Computed values

Task: estimate the HSE06 ΔSCF on r2SCAN+rVV10 geometries result for a Co atom (bonded to 7 C) of intact adsorbed CoCp(CO)2 on bare anatase TiO2(101) (coverage 0.86 per nm²) (remark: its lab check passed, but had no case like this; its calibration, in a metal, may not carry over; less sure for a transition metal in a compound).
Answer: binding energy E_b of the cobalt 2p3/2 level with respect to the vacuum level of the surface without adsorbates (calibrated to one measured line) 786.34 eV

Task: estimate the RPBE ΔSCF on r2SCAN+rVV10 geometries result for a surface Co atom (bonded to H and 9 Co, and to N of the adsorbate; 0.2 Å above the adsorbate-free surface's top heavy atom) beside the adsorbed product of the step NH3 → NH2* + H* (NH3 dissociates at a bond to H) on bare Co(0001) slab (θ = 1.19 nm⁻²) (remark: its calibration, in a metal, may not carry over; the product may have lower forms; about the mean of a spin-split line).
Answer: Co 2p3/2 core-level binding energy (CLBE, Fermi-level reference, aligned to one measured peak) 778.22 eV

Q: What does r2SCAN ΔSCF on r2SCAN+rVV10 geometries give for a Co atom (bonded to 7 C, and to Ga of the surface) of intact adsorbed CoCp(CO)2 on bare GaN(10-10) (coverage 1.01 per nm²) (remark: its lab check passed, but had no case like this; its calibration, in a metal, may not carry over; less sure for a transition metal in a compound)?
A: The binding energy E_b of the cobalt 2p3/2 level with respect to the vacuum level of the surface without adsorbates (calibrated to one measured line) is 785.54 eV.

Task: estimate the r2SCAN ΔSCF on r2SCAN+rVV10 geometries result for a Co atom (in C12H10Co2O6; bonded to 6 C and Co) of reacted dicobalt hexacarbonyl tert-butylacetylene (rearranged) on Mo(110)-(2×1)-O (θ = 1/2, 3-fold hollow sites) (θ = 0.55 nm⁻²) (remark: its lab check passed, but had no case like this; its calibration, in a metal, may not carry over; other products may be lower; less sure for a transition metal in a compound).
Answer: Co 2p3/2 core-level binding energy (CLBE, Fermi-level reference, aligned to one measured peak) 780.52 eV

Q: What does PBEsol ΔSCF on r2SCAN+rVV10 geometries give for a Co atom (in a molecule with no bond to the surface; bonded to 5 C and Co; one of 2 alike) of intact adsorbed dicobalt hexacarbonyl tert-butylacetylene on Si3N4(0001) (β phase, NH2: 6.0 nm⁻², NH: 6.0 nm⁻²) (θ = 0.67 nm⁻²) (remark: its lab check passed, but had no case like this; its calibration, in a metal, may not carry over; less sure, as electrons probably drifted into a level that the hole pulls down; less sure for a transition metal in a compound)?
A: The binding energy E_b of the cobalt 2p3/2 level with respect to the vacuum level of the surface without adsorbates (calibrated to one measured line) is 785.79 eV.

Q: What does HSE06 ΔSCF on r2SCAN+rVV10 geometries give for a Co atom (bonded to 7 C, and to Si of the surface) of intact adsorbed CoCp(CO)2 on dried non-crystalline SiO2 with strained, surface-exposed Si and free OH at an areal density of 1.4 nm⁻² (θ = 0.69 nm⁻²) (remark: its lab check passed, but had no case like this; one small patch, and a learned potential made the glass; the surface is metastable, as it has a lower form; its calibration, in a metal, may not carry over; at best metastable, as a reacted form is lower; less sure for a transition metal in a compound)?
A: The binding energy E_b of the cobalt 2p3/2 level with respect to the vacuum level of the surface without adsorbates (calibrated to one measured line) is 787.65 eV.

Task: estimate the RPBE ΔSCF on r2SCAN+rVV10 geometries result for a surface Co atom (bonded to 7 Si, and to Cl and Mo of the adsorbate; 0.4 Å below the adsorbate-free surface's top heavy atom) beside reacted MoOCl4 (split into Cl2MoO (on Co and Si), Cl (on Si) and Cl (on Co and Si)) on adsorbate-free (111) surface of CoSi2 with Si/Co/Si as its top three atomic layers (θ = 0.91 nm⁻²) (remark: its lab check passed, but had no case like this; its calibration, in a metal, may not carry over; other products may be lower).
Answer: Co 2p3/2 core-level binding energy (CLBE, Fermi-level reference, aligned to one measured peak) 778.49 eV

Task: estimate the RPBE ΔSCF on r2SCAN+rVV10 geometries result for a Co atom (in C3CoO3; bonded to 3 C, and to 2 Si and Ti of the surface) of reacted Co(CO)3(NO) (split into C3CoO3 (on Si and Ti), N (on Si and Ti) and O (on Si and Ti)) on clean C54 TiSi2(001) surface (θ = 0.64 nm⁻²) (remark: its lab check passed, but had no case like this; the thin slab distorts; the surface is metastable, as it has a lower form; its calibration, in a metal, may not carry over; other products may be lower; less sure for a transition metal in a compound).
Answer: Co 2p3/2 core-level binding energy (CLBE, Fermi-level reference, aligned to one measured peak) 779.98 eV